Calculations on Y6As2SbBi3 (C2/m) (at 2 GPa) with DFT (PBEsol) yield a D(E) averaged from about 0.4 eV below to about 0.4 eV above E_F of 0.188 states/eV per atom. Calculations on C₅H₁₂Te₄ (I4̄, No. 82) with rVV10 yield a Hill-averaged shear modulus G_H of 2.54 GPa, a VRH Young's modulus of 7.14 GPa, a C11 of 18.60 GPa, a C12 of 13.94 GPa and a C13 of 8.47 GPa. Calculations on SrYLuF₈ (C2/m, No. 12) with PET-MAD-S 1.6 (machine-learned potential) yield a Debye temperature (elastic) of 344.3 K. Experiment gives unstrained K2MnF4 (tetragonal, I4/mmm) an ordered moment of 4.5 μB (for Mn, neutron diffraction). With HSE06 hybrid DFT, we obtain for dipotassium manganese tetrafluoride (Fmmm, No. 69) (on the lattice of Rb2MnF4) a maximum local spin moment of 4.625 μB. With HSE06 hybrid DFT, we obtain for Zr6GaP2 (P-62m) a V/N of 19.2 Å3/atom. With TASK, we obtain for NiZrGeAs (P4/nmm) (at 8 GPa) (remark: doubtful: the run may have ended in a false, metastable or unconverged electronic or spin state) a net magnetization of 0.04 μ_B/atom. With WC, we obtain for Mn₃B (Pnma, No. 62) (on the lattice of Mn3C) a D(E) averaged from about 0.4 eV below to about 0.4 eV above E_F of 1.092 states/eV per atom. With HSE06 hybrid DFT, we obtain for CuInBr₄ (C2/m, No. 12) (+1.2% biaxial strain in the (100) plane) (remark: doubtful: the differences between the cells may be largely numerical noise or rounding) a calculated bandgap energy of 0.96 eV.